First-principles data

According to harmonic transition-state theory on r2SCAN+rVV10//rev-vdW-DF2, the TiSi<sub>2</sub>(131) surface step SiF<sub>3</sub>N(CH<sub>3</sub>)<sub>2</sub>(ad) → SiF<sub>2</sub>N(CH<sub>3</sub>)<sub>2</sub>(ad) + F(ad) (Strukturbericht C54, Si/Ti-terminated, cell edges a < b < c) (remark: the same calculation in rev-vdW-DF2 missed its lab check on barriers; DFT didn't follow the whole path) has a log10 k<sub>fwd</sub> (s⁻¹) at 200 °C of 9.7, a log10 k<sub>fwd</sub> (s⁻¹) at 300 °C of 10.1, a log10 k<sub>fwd</sub> (s⁻¹) at 400 °C of 10.4, a log10 of the site-normalized backward rate constant in s⁻¹ at unit coverages, 300 °C of -3.0 and a log10 of the reactive sticking probability at 300 °C of 0.0. According to HSE06, a V_O filled by one H in amorphous In-Sc-O, In:Sc = 5:1 (per-site values, averaged) (remark: a learned potential made the glass; not checked against measurements; the RPA puts such levels lower in energy; some of its traps are shallow in r2SCAN, and may ionise in a larger cell; leaves out sites that trap nothing; at some sites another trap is over 1 eV lower) has a trap depth E<sub>c</sub> − E<sub>t</sub> (+1/-1) of -0.83 eV and an energy separation E<sub>C</sub> − E<sub>T</sub> for the +1/-1 transition, each charge state having made any downhill hop of -0.96 eV. According to harmonic transition-state theory on RPBE//rev-vdW-DF2, the reaction Ru(CH2CHCHCH2)(PhEt)* → Ru(CH2CHCHCH)(PhEt)* + H* on Ru(0001) (PhEt: ethylbenzene) has a log10 of the site-normalized backward rate constant in s⁻¹ at unit coverages, 300 °C of 1.2 and a log10 of the reactive sticking probability at 300 °C of -2.5. At the r2SCAN ΔSCF on HSE06 geometries level, a Ga atom (bonded to 1 O at 1.83 Å and 2 As at 2.45 to 2.47 Å; 3.2 Å from the defect's centre; 0.6 Å into the In0.5Ga0.5As from the interface) at an O vacancy (charge 0; 0.8 Å into the amorphous Al2O3 from the interface) in a stack of Al2O3 on cation-terminated In0.5Ga0.5As(001) (remark: atoms' shifts narrowly missed their lab check; one small model of the interface; the alloy is an ordered stand-in; atoms move off their sites) shows a Ga 2p chemical shift relative to the same atom in the absence of the defect of 0.09 eV. According to r2SCAN+rVV10, the etch step *InF + HF(g) → *InF-F + H (on 1 O) (HF splitting its H-F bond; once the site has reacted with 1 HF) on clean bixbyite In<sub>2</sub>O<sub>3</sub>(111) surface (periodic slab with a lateral area of 1.78 nm²) (remark: not checked against measurements) has a reactant adsorption energy (negative if bound) of -1.17 eV and a reaction energy ΔE<sub>r</sub> (product relative to isolated reactants) of -1.27 eV. According to PBEsol ΔSCF on r2SCAN+rVV10 geometries, a surface Ta atom (bonded to 3 N, and to 2 O and Cl of the adsorbate; level with the adsorbate-free surface's top heavy atom) beside reacted MoO2Cl2 (split into ClMo (on Ta), 2 × O (on Ta) and Cl (on Ta)) on bare θ-TaN(0001), ending in Ta (surface coverage 1.12 nm⁻²) (remark: its lab check passed, but had no case like this; the surface is metastable, as it has a lower form; other products may be lower) has a Ta 4f7/2 CLS relative to the substrate component of 0.04 eV. At the HSE06 level, Si on Hf's site next to Si on Hf's site in HfSiO4 (space group I41/amd) (charge +2, spin 1, about C1 symmetry, nucleus: O with 1 Si at 1.67 Å and 1 Hf at 2.16 Å, 2.84 Å from the atom with the most spin) shows a principal component of A(¹⁷O) with the smallest absolute value of 33.8 MHz, an intermediate-magnitude principal value of the ¹⁷O hyperfine tensor of 35.3 MHz, a ¹⁷O principal hyperfine coupling constant (largest in magnitude) of -154 MHz and a core contribution to the ¹⁷O Fermi contact term of 53.1 MHz. According to HSE06, the complex formed by F substituting for O and Y substituting for Hf in ferroelectric orthorhombic HfO<sub>2</sub> (charge +1, spin 1/2, on the O site with 3 Hf at a mean 2.10 Å, about C1 symmetry, nucleus: F with 2 Hf at 2.18 to 2.23 Å, 1 Y at 2.20 Å and 1 O at 2.40 Å, part of the defect, 3.16 Å from the atom with the most spin) (remark: the electron may be partly the host's own; in a test radical the isotropic part was over 25% off the all-electron value) has a smallest-magnitude ¹⁹F HFC tensor principal component of -1.90 MHz, a middle-magnitude ¹⁹F HFC tensor principal component of 2.13 MHz, a ¹⁹F hyperfine A-tensor eigenvalue with the largest absolute value of -3.03 MHz and a core-polarisation correction to a<sub>iso</sub>(¹⁹F) of 0.03 MHz. According to HSE06, an N dangling bond (backed by three Al) with added F near the interface of Al2O3 on Al0.25Ga0.75N(0001) (1.3 Å into the Al0.25Ga0.75N from interface 2, the N face, (000-1), of Al0.25Ga0.75N against Al2O3) (remark: one site in one model; the site was built around H, so may be tight; a lower structure may be missing; not checked against measurements) has a binding energy of F referenced to interstitial F (5.1 Å into Al<sub>0.25</sub>Ga<sub>0.75</sub>N), Fermi energy at the VBM of Al<sub>0.25</sub>Ga<sub>0.75</sub>N, positive = bound of 2.89 eV. At the optB88-vdW on rev-vdW-DF2 geometries level, an ordered monolayer of the phosphonic acid C6H6F9O3P (R-PO(OH)2 → RPO3H* + ½ H2, R = 1H,1H,2H,2H-perfluorohexyl) on clean Au(111) (1-molecule cell, 3.43 molecules/nm²) (remark: this kind of calculation missed its lab check; such changes were mostly too negative; noisy by about 0.05 eV; without the herringbone reconstruction) shows a work function change upon coating of 0.84 eV. At the r2SCAN level, an In atom (with a share of the trapped electrons; neighbours O at 2.19 and 2.26 Å; nearest metal Zn at 2.93 Å; 2.32 Å from the defect) at an O vacancy holding one H (charge -1; as H on metal; the missing O was bonded to 1 In and 2 Zn; nearest metals Zn at 1.7 Å, Zn at 1.9 Å, In at 2.3 Å, Ga at 3.3 Å and Ga at 3.7 Å) in amorphous In-Ga-Zn-O (In:Ga:Zn = 1:2:1) (remark: such values missed their lab check, which had only other elements; a learned potential made the glass; metals trap two of the electrons, and in HSE06 such forms are almost never as stable as charge +1) shows a ¹¹⁵In NMR quadrupolar coupling parameter C_Q of 341 MHz and an asymmetry η<sub>Q</sub> of the quadrupole coupling tensor of 0.51. At the DD-RSH-CAM level, W at an interstitial site in Al<sub>8</sub>SbAs<sub>7</sub> (space group F-43m) (ordered alloy) shows a nearest-neighbour W–Al distance, charge state +2 of 2.63 Å, a nearest-neighbour W–Al distance, charge state +1 of 2.57 Å and a nearest-neighbour W–Al distance, charge state 0 of 2.57 Å. At the r2SCAN+rVV10//rev-vdW-DF2 level, Ir(acac)(CO)2 adsorbed on Ir(211) precovered with 7.7 NH per nm² (1.82 nm² cell, acac: acetylacetonate) (remark: the same calculation in rev-vdW-DF2 missed its lab check on clean surfaces; it may split as it lands) shows an E<sub>ads</sub> (negative if bound) of -2.88 eV and a shift in adsorption energy vs. the clean surface (positive if weaker) of 2.22 eV. At the RPBE level, Ni-substituting Mn at the [001] symmetric tilt Σ5 (210) grain boundary in CsCl-type NiAl (solute concentration at the boundary of 1 atom/0.73 nm²) (remark: not checked against measurements) shows an E<sub>seg</sub>,min (from a substitutional site in bulk NiAl, negative if bound) of -0.32 eV. According to r2SCAN-D4/SMD//B3LYP-D4 with no outer waters, the aqueous equilibrium [V(H2O)6]³⁺ + NO3⁻ ⇌ [V(NO3)(H2O)5]²⁺ + H2O (ligand, in any protonation state: nitrate) (remark: the same calculation in ωB97M-V/SMD missed its lab check; the method's mean absolute error on like measurements is 10.1 log units) has a log10 K<sub>assoc</sub> at T = 25 °C of 7.5. At the RPBE//r2SCAN+rVV10 level, the reaction CH3* + H* → CH4(g) (recombinative desorption) at an adatom and the nearest rest atom (N-CH3 and In-H) on otherwise hydrogen-covered (0001) surface of InN in its (2 × 2) reconstruction with nitrogen adatoms (1.30 nm² slab cell) (remark: not checked against measurements) shows a ΔE<sub>rxn</sub> (adsorbed products, before desorption) of 1.05 eV. According to HSE06, the complex formed by Be substituting for Al and Sc substituting for Al in 2H-AlN (charge +1, spin 1, about C1 symmetry, nucleus: N with 3 Al at 1.89 Å, with the most spin) has a smallest-magnitude principal value of the ¹⁴N hyperfine tensor of -6.94 MHz, a nitrogen-14 hyperfine interaction tensor eigenvalue with the middle absolute value of -6.97 MHz, a largest-magnitude principal component of the nitrogen-14 hyperfine interaction of 46.0 MHz and a core polarisation term of the ¹⁴N isotropic HFCC of -17.5 MHz. According to LAK on r2SCAN geometries, an In atom (neighbours O at 2.09, 2.11, 2.20, 2.20 and 2.27 Å; nearest metal Ga at 2.97 Å; 6.0 Å from the defect) at an O vacancy holding one H (charge 0; as H on metal; the missing O was bonded to 2 In, 1 Ga and 1 Zn; nearest metals In at 2.1 Å, Zn at 2.2 Å, In at 2.3 Å, Ga at 3.2 Å and Ga at 3.4 Å) in amorphous InGaZnO<sub>4</sub> quenched at 270 K/ps (remark: a learned potential made the glass; it may ionize in a larger cell; this form is never the stable one in HSE06) has an atomic s spin population ρ<sub>s</sub> in the PAW sphere of 0.005 electrons, an atomic p spin population (PAW sphere) of 0.001 electrons and a n<sub>d</sub>↑ − n<sub>d</sub>↓ in the atom's PAW sphere of 0.000 electrons. According to r2SCAN+rVV10, a neutral Sn atom on Si's site in Si(001)-2x1:Br (2.36 nm² slab cell) has an average Sn–host bond length for Sn in the sixth atomic layer of 2.53 Å and a d̄(Sn–host), ninth layer of 2.53 Å. According to optB88-vdW//rev-vdW-DF2, the elementary step OH* → H* + O* on the Si-terminated Mo<sub>3</sub>Si(110) surface bearing 17.7 pre-adsorbed O per nm² (simulation cell of 1.35 nm² in the surface plane) (remark: the same calculation in rev-vdW-DF2 missed its lab check on clean surfaces' barriers; the surface itself rearranges; the layer rearranges into a lower form than its reference; the layer has a lower arrangement that the search missed; the barrier may be too high, as the path starts above the reactants' lowest state; counts from the reactant's rearranged layer; the top may be too high, as its layer is in a higher form than the reactant's; may include a further rebuilding of the surface) has an E<sub>TS</sub> − E<sub>IS</sub>, with the adsorbed reactant as initial state of 2.83 eV. According to PBEsol on HSE06 geometries, the complex formed by S substituting for O and an O vacancy in alpha-quartz SiO<sub>2</sub> (charge +1, spin 1/2, about C1 symmetry, nucleus: S with 2 Si at 2.10 Å, part of the defect, 2.1 Å from the atom with the most spin) (remark: this charge is never the stable one) has a spin density integrated over the atom's Voronoi cell of 0.109 electrons. At the rev-vdW-DF2//r2SCAN+rVV10 level, the reaction SiF4(g) → SiF3* + F* (dissociative adsorption) at the two atoms of one dimer (bare Si and bare Si) on otherwise H-covered cubic SiC(001)-2×1 (3C polytype) (1.52 nm² slab cell) (remark: not checked against measurements) shows an adsorption energy before reaction (negative if bound) of -0.24 eV and a ΔE<sub>rxn</sub> from the separated reactants to the product of -2.55 eV. At the r2SCAN level, an In atom (neighbours O at 2.05, 2.06, 2.11 and 2.23 Å; H at 2.10 Å; nearest metal In at 3.30 Å; 2.1 Å from the defect) at an O vacancy holding two H (charge +2; as one H on metal and a hydroxyl; the missing O was bonded to 4 In; nearest metals In at 2.2 Å, In at 2.2 Å, In at 2.2 Å, In at 2.7 Å and In at 3.8 Å) in amorphous oxide of In and Ga in the atomic ratio 3:1 (remark: not checked against measurements; a learned potential made the glass; without the cell's charged background, about 0.2 eV higher per unit of positive charge; with the core hole its sign may differ) shows an In 1s binding energy shift in the initial-state approximation, relative to the In mean in the pristine film of 0.75 eV and an initial-state contribution to the In 1s binding energy shift, referenced to the same atom with no defect present of 0.63 eV. According to PBEsol on HSE06 geometries, C on N's site next to Si on N's site in beta-Si3N4 (space group P63/m) (charge -1, spin 1/2, on the N site with 3 Si at a mean 1.73 Å and the N site with 3 Si at a mean 1.73 Å, about C1 symmetry) (remark: this charge is never the stable one) has a sum of C atomic spin populations of 0.07 electrons, a sum of N atomic spin populations of 0.29 electrons and a sum of Si atomic spin populations of 0.64 electrons.